Simulation summary

Calculations on Ca2Ni2In (space group C2/c) with r²SCAN yield a bulk modulus B0 of 61 GPa.